compound	symmetry	system	functional	remark	result
Al7BN8	Cm, monoclinic	substitutional ruthenium impurity at the boron site (Ru_B), ordered structure, atoms exchanged with the bulk elements	HSE	a hybrid suits this metal reservoir poorly; not checked against measurements	defect formation enthalpy with the Fermi energy at midgap 3.10 eV; equilibrium charge state for a mid-gap Fermi level 0.00 e; formation energy (charge +2, Fermi level at VBM) 0.26 eV; formation energy (charge +1, Fermi level at VBM) 0.87 eV; formation energy (charge 0, Fermi level at VBM) 3.10 eV; formation energy (charge -1, Fermi level at VBM) 5.90 eV
GeSi3	P-4m2, tetragonal	substitutional tantalum impurity at the germanium site (Ta_Ge), ordered structure, atoms exchanged with the bulk elements	r2SCAN with HSE06 band edges	not checked against measurements	defect formation enthalpy with the Fermi energy at midgap 3.38 eV; equilibrium charge state for a mid-gap Fermi level 0.00 e
3C-SiC	-	substitutional yttrium impurity at the carbon site (Y_C), each chemical potential set to the energy per atom of the pure element	rev-vdW-DF2 with HSE06 band edges	not converged with the cell's size; not checked against measurements	defect formation enthalpy with the Fermi energy at midgap 8.62 eV; equilibrium charge state for a mid-gap Fermi level 2 e
GeAsSe	Pnna, orthorhombic	fluorine interstitial (F_i), each chemical potential set to the energy per atom of the pure element	HSE	a lower state may be missing; not checked against measurements	defect formation enthalpy with the Fermi energy at midgap -1.57 eV; equilibrium charge state for a mid-gap Fermi level 1 e; formation energy (charge +1, Fermi level at VBM) -2.73 eV; formation energy (charge -1, Fermi level at VBM) -0.36 eV
hexagonal La2O3	-	substitutional molybdenum impurity at the lanthanum site (Mo_La), each chemical potential set to the energy per atom of the pure element	rev-vdW-DF2 with HSE06 band edges	not checked against measurements	defect formation enthalpy with the Fermi energy at midgap 5.16 eV; equilibrium charge state for a mid-gap Fermi level 2 e
WO3	P21/c	Ge on W's site, with the pure elements as reservoirs	rev-vdW-DF2 with HSE06 band edges	not checked against measurements	defect formation enthalpy with the Fermi energy at midgap 5.86 eV; equilibrium charge state for a mid-gap Fermi level -2 e
wurtzite AlN	-	substitutional hydrogen impurity at the nitrogen site (H_N), each chemical potential set to the energy per atom of the pure element	r2SCAN with HSE06 band edges	not checked against measurements	defect formation enthalpy with the Fermi energy at midgap 5.34 eV; equilibrium charge state for a mid-gap Fermi level 2 e
cubic Sc2O3	-	substitutional hydrogen impurity at the oxygen site (H_O), each chemical potential set to the energy per atom of the pure element	HSE	not checked against measurements	defect formation enthalpy with the Fermi energy at midgap 3.87 eV; equilibrium charge state for a mid-gap Fermi level 1 e; formation energy (charge +1, Fermi level at VBM) 1.02 eV; formation energy (charge 0, Fermi level at VBM) 6.14 eV; formation energy (charge -1, Fermi level at VBM) 11.58 eV
zinc-blende ZnSe	F-43m	Y on Zn's site, with the pure elements as reservoirs	rev-vdW-DF2 with HSE06 band edges	not checked against measurements	defect formation enthalpy with the Fermi energy at midgap -1.56 eV; equilibrium charge state for a mid-gap Fermi level 1 e
MgAl2O4 spinel	-	substitutional iron impurity at the aluminum site (Fe_Al), each chemical potential set to the energy per atom of the pure element	rev-vdW-DF2 with HSE06 band edges	not checked against measurements	defect formation enthalpy with the Fermi energy at midgap 5.17 eV; equilibrium charge state for a mid-gap Fermi level 0.00 e
B20 RuSi	-	arsenic interstitial (As_i), each chemical potential set to the energy per atom of the pure element	r2SCAN with HSE06 band edges	an unsure finite-size correction; not converged with the cell's size; a lower state may be missing; the guest may have taken a host atom's site; not checked against measurements	defect formation enthalpy with the Fermi energy at midgap 6.61 eV; equilibrium charge state for a mid-gap Fermi level 1 e
α-GaN	-	argon interstitial (Ar_i), each chemical potential set to the energy per atom of the pure element	HSE	a lower state may be missing; not checked against measurements	defect formation enthalpy with the Fermi energy at midgap 10.08 eV; equilibrium charge state for a mid-gap Fermi level 0.00 e; formation energy (charge +2, Fermi level at VBM) 8.00 eV; formation energy (charge +1, Fermi level at VBM) 8.72 eV; formation energy (charge 0, Fermi level at VBM) 10.08 eV
rhombohedral InSe	-	silicon interstitial (Si_i), each chemical potential set to the energy per atom of the pure element	HSE	a lower state may be missing; not checked against measurements	defect formation enthalpy with the Fermi energy at midgap 2.73 eV; equilibrium charge state for a mid-gap Fermi level 2 e; formation energy (charge +2, Fermi level at VBM) 1.58 eV; formation energy (charge 0, Fermi level at VBM) 3.06 eV
tetragonal ZrO2	-	substitutional sodium impurity at the zirconium site (Na_Zr), each chemical potential set to the energy per atom of the pure element	rev-vdW-DF2 with HSE06 band edges	not checked against measurements	defect formation enthalpy with the Fermi energy at midgap 6.54 eV; equilibrium charge state for a mid-gap Fermi level -3 e
Si2ON2	Cmc21, orthorhombic	substitutional antimony impurity at the silicon site (Sb_Si), each chemical potential set to the energy per atom of the pure element	r2SCAN with HSE06 band edges + a polaron self-interaction correction	not converged with the cell's size; not checked against measurements	defect formation enthalpy with the Fermi energy at midgap 6.66 eV; equilibrium charge state for a mid-gap Fermi level 0.00 e
zinc-blende GaSb	F-43m, cubic	substitutional sulfur impurity at the antimony site (S_Sb), each chemical potential set to the energy per atom of the pure element	r2SCAN+rVV10 with HSE06 band edges	an unsure finite-size correction; not checked against measurements	defect formation enthalpy with the Fermi energy at midgap 0.06 eV; equilibrium charge state for a mid-gap Fermi level 1 e
In3AlAs4	P-43m, cubic	substitutional yttrium impurity at the aluminum site (Y_Al), ordered structure, atoms exchanged with the bulk elements	rev-vdW-DF2 with HSE06 band edges	not checked against measurements	defect formation enthalpy with the Fermi energy at midgap -0.35 eV; equilibrium charge state for a mid-gap Fermi level 0.00 e
HfO2	Pca21, orthorhombic	silver interstitial (Ag_i), each chemical potential set to the energy per atom of the pure element	rev-vdW-DF2 with HSE06 band edges	a lower state may be missing; not checked against measurements	defect formation enthalpy with the Fermi energy at midgap 6.16 eV; equilibrium charge state for a mid-gap Fermi level 1 e
Pb2ZrTiO6	R3m, rhombohedral	substitutional aluminum impurity at the zirconium site (Al_Zr), each chemical potential set to the energy per atom of the pure element	HSE	a hybrid suits this metal reservoir poorly; not checked against measurements	defect formation enthalpy with the Fermi energy at midgap 2.46 eV; equilibrium charge state for a mid-gap Fermi level -1 e; formation energy (charge +3, Fermi level at VBM) 2.65 eV; formation energy (charge -1, Fermi level at VBM) 4.43 eV
zeta-Nb2O5	-	substitutional zirconium impurity at the niobium site (Zr_Nb), each chemical potential set to the energy per atom of the pure element	r2SCAN with HSE06 band edges	not checked against measurements	defect formation enthalpy with the Fermi energy at midgap -0.62 eV; equilibrium charge state for a mid-gap Fermi level -1 e
zinc-blende GaP	F-43m, cubic	substitutional chlorine impurity at the phosphorus site (Cl_P), each chemical potential set to the energy per atom of the pure element	rev-vdW-DF2 with HSE06 band edges	not checked against measurements	defect formation enthalpy with the Fermi energy at midgap 1.25 eV; equilibrium charge state for a mid-gap Fermi level 2 e
wurtzite CdS	-	substitutional tungsten impurity at the cadmium site (W_Cd), each chemical potential set to the energy per atom of the pure element	r2SCAN+rVV10 with HSE06 band edges	not checked against measurements	defect formation enthalpy with the Fermi energy at midgap 2.46 eV; equilibrium charge state for a mid-gap Fermi level 2 e
cubic SrTiO3	Pm-3m	Al on Sr's site, with the pure elements as reservoirs	rev-vdW-DF2 with HSE06 band edges	not checked against measurements	defect formation enthalpy with the Fermi energy at midgap 1.53 eV; equilibrium charge state for a mid-gap Fermi level 1 e
B-Ta2O5	C2/c, monoclinic	substitutional sulfur impurity at the oxygen site (S_O), 2-fold Ta-coordinated 4e site, d_avg = 1.91 Å, each μ fixed at its elemental-phase value	rev-vdW-DF2 with HSE06 band edges	not checked against measurements	defect formation enthalpy with the Fermi energy at midgap 4.05 eV; equilibrium charge state for a mid-gap Fermi level 0.00 e
diamond cubic Si	Fd-3m	interstitial Ta, with the pure elements as reservoirs	r2SCAN with HSE06 band edges	a lower state may be missing; not checked against measurements	defect formation enthalpy with the Fermi energy at midgap 2.96 eV; equilibrium charge state for a mid-gap Fermi level 0.00 e
zinc-blende InP	-	substitutional nickel impurity at the indium site (Ni_In), each chemical potential set to the energy per atom of the pure element	rev-vdW-DF2 with HSE06 band edges	not checked against measurements	defect formation enthalpy with the Fermi energy at midgap 1.35 eV; equilibrium charge state for a mid-gap Fermi level -1 e
HfZrO4	P-1, triclinic	substitutional sulfur impurity at the oxygen site (S_O), at the 2i position of the ordered alloy, a site surrounded by 1 Hf, 2 Zr and 1 O atoms at 2.20 Å on average, with chemical potentials set to their elemental values	HSE	not checked against measurements	defect formation enthalpy with the Fermi energy at midgap 4.96 eV; equilibrium charge state for a mid-gap Fermi level 0.00 e; formation energy (charge +4, Fermi level at VBM) -2.41 eV; formation energy (charge +2, Fermi level at VBM) 0.73 eV; formation energy (charge 0, Fermi level at VBM) 4.96 eV
2H-MoSe2	-	substitutional yttrium impurity at the molybdenum site (Y_Mo), each chemical potential set to the energy per atom of the pure element	rev-vdW-DF2 with HSE06 band edges	not checked against measurements	defect formation enthalpy with the Fermi energy at midgap -0.08 eV; equilibrium charge state for a mid-gap Fermi level -2 e
wurtzite InN	-	substitutional cobalt impurity at the indium site (Co_In), each chemical potential set to the energy per atom of the pure element	r2SCAN with HSE06 band edges	an unsure finite-size correction; not checked against measurements	defect formation enthalpy with the Fermi energy at midgap 1.37 eV; equilibrium charge state for a mid-gap Fermi level 1 e
trigonal Te	-	chlorine at a substitutional site (Cl_Te), each chemical potential set to the energy per atom of the pure element	r2SCAN+rVV10 with HSE06 band edges	an unsure finite-size correction; not checked against measurements	defect formation enthalpy with the Fermi energy at midgap -0.32 eV; equilibrium charge state for a mid-gap Fermi level 1 e
monoclinic Ga2O3	-	substitutional chromium impurity at the gallium site (Cr_Ga), 4i Wyckoff site, 6 O neighbours, mean distance 2.00 Å, chemical potentials set to the elemental phases	r2SCAN with HSE06 band edges	not checked against measurements	defect formation enthalpy with the Fermi energy at midgap -0.88 eV; equilibrium charge state for a mid-gap Fermi level 0.00 e
c-BP	-	substitutional yttrium impurity at the boron site (Y_B), each chemical potential set to the energy per atom of the pure element	r2SCAN with HSE06 band edges	not converged with the cell's size; not checked against measurements	defect formation enthalpy with the Fermi energy at midgap 5.17 eV; equilibrium charge state for a mid-gap Fermi level 0.00 e